Computed values

Task: estimate the r2SCAN meta-GGA result for La4Sb3 (I-43d) (r2SCAN structure) (remark: without dispersion, so weakly bound layers or chains may lie too far apart).
Answer: ballistic conductance per unit area across the (001) plane 0.298 ×10¹⁵ S/m², ballistic conductance per unit area across the (110) plane 0.286 ×10¹⁵ S/m² and ballistic conductance per unit area across the (111) plane 0.290 ×10¹⁵ S/m²

Task: estimate the r2SCAN+rVV10 result for polar orthorhombic (Pca21) Hf0.5Zr0.5O2 with Al on 12.5% of the cation sites, Ti on 6.25% of the cation sites and compensating vacancies on 3.12% of the O sites (stress-free, one quasi-random Hf13Zr13Al4Ti2O62 cell, lowest unconstrained path found for polarization reversal in 32 formula units) (remark: a more distorted form of the stress-free polar phase is lower).
Answer: average volume per cation in the transition-state structure 32.90 Å³ and calculated Eg (at the transition state) 3.14 eV